Computed values

r2SCAN predicts that Rb2Pt3TiI6Cl6(100) surface in P-1, #2 (remark: perhaps lowered by a distortion) has a surface energy of 0.18 J/m2.